DFT (r2SCAN) predicts that Zr4Al [I4/m] has a small-sphere absorption in water over the 400–700 nm range of 14 μm²/μm³ and a small-sphere absorption in water over the 700–1350 nm range of 4.2 μm²/μm³.

DFT (r2SCAN) predicts that Ba2Mg3Cd [P6_3/mmc] has a reflectivity (450 nm) of 58 %, a reflectivity (550 nm) of 59 %, a reflectivity (633 nm) of 67 % and a reflectivity (650 nm) of 68 %.

r2SCAN+U gives ushkovite (MgFe2(PO4)2(OH)2·8H2O) a pressure coefficient of the band gap dE_g/dP of 8.9 meV/GPa, a calculated hydrostatic deformation potential of the gap (dE_g/dlnV) of -0.47 eV, a calculated volume deformation potential of the minimum direct band gap of -0.47 eV, a relative change in magnetic moment per unit volumetric strain, (dM/M)/(dV/V) of 0.04 and an inverse volume compressibility of 52.7 GPa.

DFT (r2SCAN) gives RbScW2O8 [P-3m1] a calculated lowest direct energy gap with spin–orbit effects of 4.62 eV.

DFT (r2SCAN) predicts that Pd8PtAs2 [C2/m] has an ε″ (interband, 0.5 eV) of 109, an ε″ (interband, 0.75 eV) of 60, an ε″ (interband, 1 eV) of 39, an ε″ (interband, 1.25 eV) of 32, an ε″ (interband, 1.5 eV) of 28 and an ε″ (interband, 2 eV) of 19.

DFT (r2SCAN) gives ZrNbPd [P4/nmm] a Zr-4d N(EF) per eV per Zr atom of 0.73, a Nb-4d N(EF) per eV per Nb atom of 0.75 and a Pd-4d N(EF) per eV per Pd atom of 0.14.

r2SCAN+rVV10 shifted to the HSE06 gap gives Er7FeI12 [R-3] a long-wavelength refractive index of 2.74, an electronic dielectric constant of 7.51, a RI at 589 nm of 2.81, an optical anisotropy Δn in the long-wavelength limit of 0.232, a Δn(589 nm) of 0.195 and a direct absorption onset at α = 1 μm⁻¹ of 0.59 eV.

DFT (r2SCAN) gives Ti2SnN [P6_3/mmc] a shear modulus of 80.8 GPa, an E of 203 GPa, a ν of 0.26, a mass density of 6.55 g/cm³, an inverse volume compressibility of 140 GPa and an A^U of 0.05.